DFT results

r2SCAN+rVV10 gives a surface Ir atom (bonded to 9 Ir, and to O of the adsorbate; 0.1 Å above the adsorbate-free surface's top heavy atom; one of 4 alike) beside reacted H2O2 (split into H2O (on Ir) and O (on Ir)) on bare Ir(111) (coverage 0.98 per nm²) (remark: other products may be lower) a d_min(Ir–Ir) of 2.69 Å, a d_max(Ir–Ir) of 2.78 Å and an iridium–oxygen bond distance to the adsorbate of 2.08 Å.